Computed values

We ran PBEsol ΔSCF on r2SCAN+rVV10 geometries on an In atom (in C5H8InO3; bonded to 3 O, and to 3 O of the surface) of the adsorbed product of the step O-In(acac)2* + H2O → O-In(OH)(acac)* + Hacac (earlier: In(acac)3 binds at O-H and loses acac as Hacac) on amorphous InGaZnO4 with 6.9 OH groups/nm² (0.86 nm⁻² coverage) (remark: its lab check passed, but had no case like this; one small patch, and a learned potential made the glass; the surface is metastable, as it has a lower form; the product may have lower forms) and found that its indium 3d5/2 core-electron binding energy shift (ΔCEBE) from the same level in the substrate is 0.24 eV.

When an In atom (in C2H6In; bonded to 2 C, and to O of the surface) of the adsorbed product of the step O-H* + InMe3 → O-InMe2* + CH4 on (OH + H)/Si0.5Ge0.5(100) (Si–OH and Ge–H on each dimer, alternate sides of the row) (0.82 nm⁻² coverage) is calculated with HSE06 ΔSCF on r2SCAN+rVV10 geometries (remark: not checked against measurements; one random arrangement of the alloy; the product may have lower forms), the indium 3d5/2 core-electron binding energy relative to that of In bonded to 3 C in an isolated In(CH₃)₃ molecule is -0.91 eV.

When an In atom (in CH5InN; bonded to N and C, and to 2 O of the surface) of the adsorbed product of the step O-InMe2* + NH3 → O-InMe(NH2)* + CH4 (earlier: InMe3 binds at O-H and loses Me as CH4) on α-cristobalite SiO2(101) with 4.9 Q³ silanols/nm² (0.61 nm⁻² coverage) is calculated with PBEsol ΔSCF on r2SCAN+rVV10 geometries (remark: not checked against measurements; the product may have lower forms), the indium 3d5/2 core-electron binding energy relative to that of In bonded to 3 C in an isolated In(CH₃)₃ molecule is 0.58 eV.

We ran RPBE ΔSCF on r2SCAN+rVV10 geometries on an In atom (in CH3In; bonded to C, and to 3 Pd of the surface) of reacted InMe3 (split into CH3In (on Pd) and 2 × CH3 (on Pd)) on bare Pd(111) (coverage 0.95 per nm²) (remark: not checked against measurements; other products may be lower) and found that its work-function-corrected In 3d5/2 core-level shift relative to In bonded to 3 C in gaseous InMe3 (adsorbate-free surface Φ added) is -1.47 eV.

When a surface In atom (bonded to 3 P, and to C of the adsorbate; level with the adsorbate-free surface's top heavy atom) beside the adsorbed product of the step InMe3 → InMe2* + Me* on bare InP(110) (coverage 0.68 per nm²) is calculated with HSE06 ΔSCF on r2SCAN+rVV10 geometries (remark: its lab check passed, but had no case like this; the product may have lower forms), the indium 3d5/2 core-electron binding energy shift (ΔCEBE) from the same level in the substrate is -0.39 eV.

We ran r2SCAN ΔSCF on r2SCAN+rVV10 geometries on a surface In atom (bonded to 5 O, and to O of the adsorbate; 1.3 Å below the adsorbate-free surface's top heavy atom; one of 3 alike) beside the adsorbed product of the step OH* + H2O2 → OOH* + H2O on hydroxylated bixbyite In2O3(111) surface with 3.4 bridging OH groups per nm² (0.56 nm⁻² coverage) (remark: the product may have lower forms) and found that its indium 3d5/2 core-electron binding energy shift (ΔCEBE) from the same level in the substrate is 0.44 eV, its In 3d5/2 core-level shift excluding final-state screening, relative to the same line of the substrate is 0.29 eV and its final-state component of the In 3d5/2 CLS (referenced to the substrate line) is 0.15 eV.